Simulation summary

Task: estimate the r²SCAN with HSE06 band edges result for an O-site vacancy (V_{O}) in RbBiCr₄O₁₄ (P2₁/c) (site multiplicity 4, Wyckoff letter e, coordinates 0.13 0.22 0.87) (remark: further charges may be stable).
Answer: zero-phonon line (ZPL) for hole capture at q = +1 1.72 eV, dFC (hole capture, initial charge state +1) 0.69 eV, mean energy of the phonons coupled to hole capture by a centre of charge +1 79 meV, classical nonradiative hole-trapping barrier (defect charge +1 before capture) 0.38 eV, PL peak position for radiative hole capture by the +1 charge state 1.03 eV and emission linewidth at room temperature for hole capture by the +1 charge state 0.58 eV

Task: estimate the r²SCAN+rVV10 with HSE06 band edges result for a Se-site vacancy (V_{Se}) in InSbSe (Pm) (1b (0.08, 0.5, 0.81)).
Answer: zero-phonon line (ZPL) for hole capture at q = -1 1.14 eV, dFC (hole capture, initial charge state -1) 0.15 eV, mean energy of the phonons coupled to hole capture by a centre of charge -1 15 meV, lower-bound Huang-Rhys factor for capture of a hole by the defect with charge -1 9.9, classical nonradiative hole-trapping barrier (defect charge -1 before capture) 1.59 eV and PL peak position for radiative hole capture by the -1 charge state 0.98 eV

Q: What does r²SCAN+rVV10 with HSE06 band edges give for a N dopant on a Te site (N_{Te}) in BaTe₂ (I4/mcm)?
A: The zero-phonon line (ZPL) for electron capture at q = 0 is 0.88 eV, the reorganization energy for electron capture by the q = 0 defect is 0.44 eV, the mean phonon energy Eph for capture of an electron by the 0 charge state is 25 meV, the classical barrier for electron capture by multiphonon emission at a center of charge 0 is 0.11 eV, the free-to-bound emission peak (radiative electron capture, initial q = 0) is 0.44 eV and the photoluminescence linewidth at room temperature for recombination of a conduction-band electron with the defect in charge state 0 is 0.37 eV.

Task: estimate the r²SCAN+rVV10 with HSE06 band edges result for a neodymium-on-copper substitution in I-copper tungsten sulfide (remark: further charges may be stable).
Answer: zero-phonon line (ZPL) for electron capture at q = +2 1.26 eV, reorganization energy for electron capture by the q = +2 defect 0.18 eV, free-to-bound emission peak (radiative electron capture, initial q = +2) 1.08 eV and photoluminescence linewidth at room temperature for recombination of a conduction-band electron with the defect in charge state +2 0.24 eV